Computed values

the isolated neutral Ta–Pb diatomic system (lowest electronic state found, head-on collision, by centre-of-mass energy) was studied in scalar-relativistic MP2 (remark: not checked against measurements), where its minimum internuclear distance at a collision energy of 300 eV equals 1.029 angstrom.